SevenNet-l3i5 (machine-learned potential) run on Mg2Zn2S3Te (space group R3m) finished: wavenumber of the lowest-lying optical phonon at the Brillouin zone centre (negative if imaginary) = 30.74 cm⁻¹
PBEsol run on antiperovskite Sr3PbO (space group Pm-3m) (remark: without LO-TO splitting) finished: top zone-centre optical mode = 238 cm⁻¹
r2SCAN run on C2 Ge1 Si1 (space group R3m, No. 160) finished: lattice parameter a = 3.153 Å, c-axis lattice parameter = 16.17 Å, density ρ = 4.463 g/cm3, average nearest-neighbor distance = 1.774 Å, minimum distance from Ge to its nearest neighbors = 1.967 Å, d_max from Ge to its first coordination shell = 1.967 Å
PBEsol run on La1 Sc4 (space group I4/mmm, No. 139), -1.2% axial strain in the [001] direction finished: calculated band gap = 0.00 eV
PBEsol run on H1 Sb1 Sr1 Zn1 (space group P3m1, No. 156) finished: bulk modulus B = 48 GPa
HSE06 run on Au1 Cu1 Ga2 O4 (space group P6̄m2, No. 187) finished: elastic stiffness c13 = 104.5 GPa, elastic stiffness c33 = 485.7 GPa, elastic stiffness c44 = 29.89 GPa, Poisson's ratio (Voigt–Reuss–Hill average) = 0.339, polycrystalline P-wave velocity = 5.546 km/s, polycrystalline transverse sound velocity = 2.739 km/s
DD-RSH-CAM run on Hf1 Mo2 O8 (space group P3̄m1, No. 164) finished: calculated band gap = 6.56 eV
PBEsol run on Au1 Li1 P2 (space group C2/m, No. 12) finished: E_form = -0.32 eV/atom
r2SCAN run on Ru2Ni (space group I4/mmm) finished: electronic density of states near the Fermi level (within about 0.2 eV) = 1.181 states/eV per atom, Fermi-surface average of v_F = 3.848 10⁵ m/s, intraband plasma frequency ω_p (isotropic average) = 6.672 eV, ω_p (basal plane) = 7.281 eV, unscreened plasma frequency along c = 5.248 eV, (ρλ)_avg over directions = 5.029 10⁻¹⁶ Ω m²
r2SCAN run on Ga3AlP2As2 (space group Cmm2) finished: isotropic shear modulus μ (Hill approximation) = 52.08 GPa, Young's modulus E in the Hill approximation = 128.8 GPa, Poisson's ratio (Voigt–Reuss–Hill average) = 0.237, Vickers hardness H_V from an empirical formula = 7.865 GPa, polycrystalline P-wave velocity = 5.912 km/s
LDA run on Co2 In1 Ti1 (space group Fm3̄m, No. 225) finished: electronic density of states near the Fermi level (within about 0.2 eV) = 0.717 states/eV per atom, Fermi-surface average of v_F = 2.549 10⁵ m/s, spin polarization P close to the Fermi level = 28.58 %, max. atomic spin moment m_s = 0.487 μ_B
HSE06 run on Al1 Cl5 Cs2 (space group P4/mmm, No. 123) finished: calculated E_g^dir = 5.322 eV
PBEsol run on Cd2 Mn1 Te3 (space group P6₃mc, No. 186) (remark: not the ground state) finished: mean atomic volume = 32.8 Å³/atom
WC run on Mo1 Ta4 (space group I4/m, No. 87) finished: electronic density of states near the Fermi level (within about 0.2 eV) = 1.066 states/eV per atom
r2SCAN+D4 run on Cu3 O1 (space group P3̄1m, No. 162), under an applied pressure of 6 GPa finished: electronic density of states near the Fermi level (within about 0.2 eV) = 0.201 states/eV per atom
rMS-RPBEl run on Li1 Mg2 Ni1 (space group P4/mmm, No. 123), keeping the Mg₂PdNi lattice finished: net magnetic moment μ = 0.00 μB per atom
HSE06 run on Sn2Pb3Se2Te3 (space group R3m), -1.6% uniaxial strain along [1-100] finished: calculated E_g^dir = 0.578 eV
rVV10 run on Ge2Sc2Se5 (space group R3m) finished: elastic stiffness c33 = 38.43 GPa, elastic stiffness c44 = 11.68 GPa, Poisson's ratio (Voigt–Reuss–Hill average) = 0.270
PBEsol run on Mo1 Nb2 Ta3 W6 (space group Immm, No. 71) finished: electronic density of states near the Fermi level (within about 0.4 eV) = 0.583 states/eV per atom, isotropic shear modulus μ (Hill approximation) = 104.1 GPa, Young's modulus E in the Hill approximation = 276.3 GPa, highest Γ-point phonon frequency of the simulation cell = 260.3 cm⁻¹, mixing energy relative to TaW₂Mo and TaW₂Nb in the Immm structure = -5.573 meV/atom, Poisson's ratio (Voigt–Reuss–Hill average) = 0.327
PBEsol run on Al1 Ga2 N3 (space group Imm2, No. 44), (001) in-plane biaxial strain of -1% finished: mean atomic volume = 11.0 Å³/atom
PBEsol run on Br3 I2 Nb1 Rb2 Se1 (space group Fmm2, No. 42) finished: E_form = -1.26 eV/atom
r2SCAN run on As1 Cd1 Se1 Y1 (space group R3m, No. 160) finished: E_form = -1.03 eV/atom
PBEsol run on Ge3 Si1 Sn4 (space group Cm, No. 8), +1% axial strain in the [001] direction finished: mean atomic volume = 28.3 Å³/atom
SCAN+rVV10 run on Tl4GeBi2S (space group I-42m) finished: electronic density of states near the Fermi level (within about 0.2 eV) = 0.176 states/eV per atom